First-principles data

Cs2CdGeSe4 (C2/c, No. 15)
functional: Boltzmann equation in r2SCAN+rVV10
share of the lattice thermal conductivity that is tunnelling between modes in r2SCAN with dispersion forces at 300 K: 40 %
ratio of the best direction's lattice thermal conductivity to the worst's at 300 K by the Boltzmann equation in r2SCAN: 1.35
lattice thermal conductivity in its worst direction at 300 K by the Boltzmann equation in r2SCAN: 0.27 W/(m K)
mean width of the phonons, as a share of their frequency, in r2SCAN with dispersion forces at 300 K: 4.8 %
mean lattice thermal conductivity at 300 K by the Boltzmann equation in r2SCAN: 0.32 W/(m K)

Rb2CuPd2S4 (Fmmm, No. 69)
functional: Boltzmann equation in r2SCAN+rVV10
share of the lattice thermal conductivity that is tunnelling between modes in r2SCAN with dispersion forces at 300 K: 6.00 %
mean width of the phonons, as a share of their frequency, in r2SCAN with dispersion forces at 300 K: 2.8 %

Cs2Pt3Se4 (Fmmm, No. 69)
functional: Boltzmann equation in r2SCAN+rVV10
share of the lattice thermal conductivity that is tunnelling between modes in r2SCAN with dispersion forces at 300 K: 4.00 %
ratio of the best direction's lattice thermal conductivity to the worst's at 300 K by the Boltzmann equation in r2SCAN: 5.97
lattice thermal conductivity in its worst direction at 300 K by the Boltzmann equation in r2SCAN: 0.48 W/(m K)
mean width of the phonons, as a share of their frequency, in r2SCAN with dispersion forces at 300 K: 1.1 %
mean lattice thermal conductivity at 300 K by the Boltzmann equation in r2SCAN: 2.00 W/(m K)

wurtzite CdS
functional: Boltzmann equation in r2SCAN+rVV10
share of the lattice thermal conductivity that is tunnelling between modes in r2SCAN with dispersion forces at 300 K: 0.00 %
ratio of the best direction's lattice thermal conductivity to the worst's at 300 K by the Boltzmann equation in r2SCAN: 1.08
lattice thermal conductivity in its worst direction at 300 K by the Boltzmann equation in r2SCAN: 10.42 W/(m K)
mean width of the phonons, as a share of their frequency, in r2SCAN with dispersion forces at 300 K: 0.9 %
mean lattice thermal conductivity at 300 K by the Boltzmann equation in r2SCAN: 10.70 W/(m K)
experiment: thermal conductivity = 0.16 W/(cm K) (wurtzite, 298 K)